DFT results

crystal	case	method	remark	result
otherwise uncovered (110) surface of AlSb	reaction Cl* + H* → HCl(g) (recombinative desorption) at two bonded surface atoms (Al-Cl and Sb-H), 1.61 nm² cell	rev-vdW-DF2//r²SCAN+rVV10	not checked against measurements	net reaction energy to the desorbed, separated products 1.51 eV; energy of reaction to the adsorbed products (desorption not included) 1.21 eV; product desorption energy 0.30 eV
otherwise uncovered (10-10) surface of InN	reaction In(CH3)2* → InCH3* + CH3* (decomposition of an adsorbed fragment; the group's CH3 moves to a surface In atom that is three or more bonds from its site, and its In atom bonds to a surface N atom that is two bonds from its site) at two bonded surface atoms (In-H and N-In(CH3)2), 1.61 nm² cell	HSE06-D3(BJ)//r²SCAN+rVV10	not checked against measurements; the initial surface has a lower form; the surface rearranged as it relaxed	reaction energy ΔE -0.21 eV; ΔE_rxn, product at the best site found -1.06 eV
SiFI2(ads) → SiFI(ads) + I(ads) on NiSi(010) (Ni/Si termination, b < a < c)	-	optB88-vdW//rev-vdW-DF2	not checked against measurements	reaction energy at infinite separation of the adsorbed species -0.82 eV
reaction N2* → 2 N* on Al/Cu-terminated η2-CuAl(001) (axes b < c < a)	-	rev-vdW-DF2	not checked against measurements	reaction energy at infinite separation of the adsorbed species -0.70 eV
the reaction H2* → 2 H* on Al/Rh-terminated RhAl(110) precovered with 13.8 H per nm²	1.01 nm² cell	optB88-vdW//rev-vdW-DF2	not checked against measurements	reaction energy at infinite separation of the adsorbed species 0.09 eV
reaction Hdmap* → dmap* + H* on Al/Cu-terminated θ-CuAl2(101)	Hdmap: 1-dimethylamino-2-propanol, dmap: 1-dimethylamino-2-propoxide	r²SCAN+rVV10//rev-vdW-DF2	not checked against measurements	reaction energy at infinite separation of the adsorbed species -1.03 eV
dissociation of adsorbed HfNI2 into adsorbed HfI2 and N on Hf/N-terminated HfN(100)	-	optB88-vdW//rev-vdW-DF2	this method puts whole depositions too far uphill	reaction energy at infinite separation of the adsorbed species 2.48 eV
conversion of cyclo[CH2CH2CH2CH2CH2]* to cyclo[CH2CH2CH2CH2CH]* plus H* on the (210)-oriented, Si-terminated HfSi slab (axes b < c < a)	-	r²SCAN+rVV10//rev-vdW-DF2	not checked against measurements	reaction energy at infinite separation of the adsorbed species 0.51 eV
H-Si(100) surface (2×1, 1 H on each dimer atom)	etch step (*Si)2(*SiH)SiH + Br(g) → (*Si)2(*SiH)Si• + HBr(g) (Br• taking H), 1.18 nm² cell	rev-vdW-DF2//r²SCAN+rVV10	not checked against measurements; the product is barely a minimum; without the halogen atom's spin-orbit coupling	ΔE_rxn from isolated reactants to adsorbed products (before desorption) -0.87 eV
CF3CHO(ads) → CF3CO(ads) + H(ads) on the Ir(100) surface	-	rev-vdW-DF2	not checked against measurements	reaction energy at infinite separation of the adsorbed species -0.87 eV
surface decomposition of CH2CHNH2* to CHCHNH2* + H* on the Al termination of NiAl(100)	-	r²SCAN+rVV10//rev-vdW-DF2	not checked against measurements	reaction energy at infinite separation of the adsorbed species -0.22 eV
amorphous SiO2 with an areal OH density of 4.1 groups/nm²	reaction O-H* + O-GeI3* → (O)2GeI2* + HI (later ligand exchange; following O-H* + GeI4 → O-GeI3* + HI; the grafted Ge is bonded to one O of the surface), 1.45 nm² cell	HSE06-D3(BJ)//r²SCAN+rVV10	not checked against measurements; one patch of a glass that a learned potential made	net reaction energy to the desorbed, separated products 1.27 eV; energy of reaction to the adsorbed products (desorption not included) 0.81 eV; product desorption energy 0.46 eV